Calculated properties

Formula, Space group, System, Theory, QTAIM atomic charge of Si in the ground state [e], Shift in the QTAIM atomic charge of Si from its value in the defect-free crystal [e]
4H-SiC, P63mc, "Hg on Si's site, 4H polytype, charge -2, on the Si site with 4 C at 1.89 to 1.90 Å, atom: Si with 4 C at 1.81 to 1.91 Å, 3.1 Å from the defect", r²SCAN, 2.75, 0.02